Crystal & Case & Functional & Remark & Average inverse phonon lifetime due to defects at 2 THz [ns⁻¹] & Average inverse phonon lifetime due to defects at 3 THz [ns⁻¹] & Average inverse phonon lifetime due to defects at 4 THz [ns⁻¹] & Average inverse phonon lifetime due to defects at 6 THz [ns⁻¹] & Average inverse phonon lifetime due to defects at 8 THz [ns⁻¹] & Average inverse phonon lifetime due to defects at 12 THz [ns⁻¹] \\
\hline
4H-SiC & In-on-C substitution, 4H phase, 1×10²⁰ defects/cm³ on C h sites, +2 charge state, spin moment 3 μ$_{B}$ each, excluding scattering by free carriers & PBEsol (partly with r2SCAN force constants) + T-matrix and Boltzmann transport & the same calculation in r2SCAN missed its lab check on dopants that give free carriers; the defect's scattering is probably a little low; leaves out scattering by the defect's spin or reorientation; from a small supercell, whose images affect the defect strongly & 7.0 & 450 & 29 & 50 & 150 & 160 \\